Simulation summary

Formula & Space group & Theory & Result \\
\hline
Rb3SiTe3 & C2/m & r2SCAN & formation energy per atom -0.99 eV atom⁻¹ \\
KLi2LaBi2 & P-3m1 & WC & electron band mass 0.61 m0 \\